Calculated properties

Calculations on TiCoCsSe3 (space group P21/m) with r2SCAN+rVV10 yield a Cs-site V_zz of -10.4 ×10²¹ V/m², an EFG asymmetry parameter η at the Cs site of 0.47, a magnitude of the Cs quadrupole coupling constant of 0.861 MHz, a highest nuclear quadrupole resonance frequency of cesium of 0.180 MHz, a Co-site V_zz of 2.69 ×10²¹ V/m² and an EFG asymmetry parameter η at the Co site of 0.40. With r2SCAN+rVV10, we obtain for PaRb5Se5 (space group C2/m) an atomic volume of 37.9 Å³ per atom. Calculations on MoK2H7 (space group C2/c) with DFT (r2SCAN) yield a calculated minimum direct energy gap of 2.43 eV. With DFT (r2SCAN), we obtain for AgZn2In2 (space group P4/mbm) an absorption cross section per particle volume (C_abs/V) for a small sphere immersed in water, 400 to 700 nm of 5.5 μm²/μm³ and an absorption cross section per particle volume (C_abs/V) for a small sphere immersed in water, 700 to 1350 nm of 1.2 μm²/μm³. With r2SCAN+U, we obtain for MnYbO4 (space group I41/amd) a percentage of solar radiation absorbed by an opaque slab of 82 %, a visible light transmission (VLT) through a 10 nm film of 81 %, an energy width ΔE of the hyperbolic window of 0.00 eV and a mean ε2 over 800–2500 nm (interband only, no Drude term) of 1.9. With DFT (r2SCAN), we obtain for GaNi2Ca2 (space group C2/c) a per-atom electron population of the occupied Ni(3d) states of 9.0, an occupied Ni 3d band center relative to the Fermi level of -1.56 eV, a per-atom electron population of the occupied Ga(4s) states of 1.5, an occupied Ga 4s band center relative to the Fermi level of -6.45 eV, a per-atom electron population of the occupied Ga(4p) states of 3.0 and an occupied Ga 4p band center relative to the Fermi level of -2.37 eV. With r2SCAN+U, we obtain for FeZn3O4 (space group Amm2) a shear modulus of elasticity of 31.3 GPa, a tensile modulus of 87.5 GPa, a Poisson's ratio of 0.40, a density ρ of 5.47 g/cm^3, a bulk modulus of 142 GPa and a universal anisotropy of 3.4. Calculations on NpSe2I2 (space group C2/m) with r2SCAN+rVV10 shifted to the HSE06 gap yield a calculated optical absorption onset relative to E_g of 0.06 eV, an optical absorption edge at 10 μm⁻¹ (direct transitions only) of 1.86 eV, an absorption coefficient at 589 nm from direct transitions of 9.8 per μm and an ideal solar conversion efficiency of a 0.5 micron thick PV cell without phonon-assisted absorption of 27.9 %. Calculations on low tridymite (silicon(IV) oxide) (space group Cc) with DFT (r2SCAN) yield a shortest Si–O bond length of 1.60 Å. Calculations on L12-ordered Pd3Ni with DFT (r2SCAN) yield an ε_2 at 3 eV excluding the intraband (Drude) term of 10 and an ε_2 at 5 eV excluding the intraband (Drude) term of 4.7. Calculations on C6H8Br2HgN2 (space group P-1) with r2SCAN+rVV10 yield a calculated dE_g^dir/d ln V of 1.04 eV and a bulk modulus of 11.8 GPa. With r2SCAN+rVV10, we obtain for AuGe4Te5 (space group I4/mmm) an unscreened Drude plasma energy of 4.08 eV, a minimum Drude plasma frequency over polarization directions of 3.51 eV, an energy of the lowest-lying plasmon of 16.90 eV, a localized surface plasmon resonance quality factor −ε_1/ε_2 at 633 nm of 0.93, a percentage of solar radiation absorbed by an opaque slab of 23 % and a visible light transmission (VLT) through a 10 nm film of 10 %.